DFT results

Ti3S4SeTe in P3m1 was studied in PET-MAD-S 1.6 (machine-learned potential) (remark: doubtful: it includes the strain energy of another functional's geometry), where its ΔEf equals -1.37 eV per atom.

Within MACE-MPA-0 (machine-learned potential), V2Ni12Si7 in P-3 is found to have a ΔEf of -0.48 eV per atom.

Within PET-OMAD-S (machine-learned potential), ScAuPd in P4/mmm is found to have a G_VRH of 36.42 GPa, a modulus of elasticity (Hill average) of 99.98 GPa, an elastic constant C11 of 143.7 GPa, an elastic constant C12 of 130.3 GPa, an elastic constant C13 of 104.5 GPa and an elastic constant C33 of 219.4 GPa.

AuBi in P6_3/mmc was studied in r2SCAN meta-GGA, where its density of states within about 0.2 eV of the Fermi energy equals 0.379 states/eV per atom.

Within r2SCAN meta-GGA, CaIrGaSn in Cmc2_1 (P = 1 GPa) is found to have a mean atomic volume of 20.4 Å3/atom.

Within RPA@r2SCAN, Sc2OsNi in P4/mmm is found to have a ΔEf of -0.47 eV per atom.

Ir7RhNi2 in P3m1 ([0001] axis strained uniaxially by +3%) was studied in HSE06 hybrid DFT, where its calculated band gap Eg equals 0.00 eV.

C10H10F6IN2P in C2/m was studied in HSE06+D3(BJ) (remark: doubtful), where its effective mass of electrons equals 2.30 m0.

Within LAK, V2CoGa in Immm is found to have a density of states within about 0.2 eV of the Fermi energy of 0.885 states/eV per atom and a mean Fermi velocity ⟨vF⟩ of 2.598 10⁵ m/s.

Within rev-vdW-DF2, GaAlO3 in Cmc2_1 is found to have an energy at which optical absorption first reaches 10 per micrometre of 4.316 eV, a reflectance R at λ = 589 nm of 10.92 %, a refractive index at 589 nm of 1.987, an extinction coefficient κ (λ = 589 nm) of 0.000, a refractive index at 193 nm of 2.192 and an extinction coefficient κ (λ = 193 nm) of 0.477.

Within GGA-PBEsol, Co2Ni2CuAl5 in P2/m is found to have a ΔEf of -0.57 eV per atom.

RbFeAlF6 in Imma was studied in PBE+U, where its ΔEf equals -3.33 eV per atom.

Within PET-MAD-S 1.6 (machine-learned potential), CdSc4P4Se in R3m is found to have a mean atomic volume of 26.5 Å3/atom.

Cu2Ti3O8 in C2/m was studied in r2SCAN meta-GGA, where its lattice parameter a equals 9.660 angstrom, its unit cell dimension b equals 5.807 angstrom, its lattice parameter c equals 5.123 angstrom, its mass density equals 4.674 g/cm3, its average nearest-neighbor distance equals 1.935 angstrom and its angle β between the conventional lattice vectors a and c equals 99.66 deg.

Within GGA-PBEsol, Mn3FeCo4 in P4/mmm is found to have a lowest Γ-point phonon frequency excluding acoustic modes (imaginary reported as negative) of 114.2 cm^-1.

Within HSE06 hybrid DFT, LaPdP in P6_3/mmc is found to have a density of states within about 0.2 eV of the Fermi energy of 0.130 states/eV per atom.